Calculated properties

compound; case; functional; remark; log10 of the lowest-barrier hop's rate per second (charge 0, H moves among the metals, at 100 °C); log10 of the lowest-barrier hop's rate per second (charge 0, H moves among the metals, at 250 °C); log10 of the lowest-barrier hop's rate per second (charge 0, H moves among the metals, at 400 °C)
V_O–2H complex in amorphous InGaZnO4 (quench rate 270 K/ps); mean over sites; DD-PBE0 + transition-state theory with r²SCAN prefactors; "a learned potential made the glass; not checked against measurements"; 0.4; 4.0; 5.9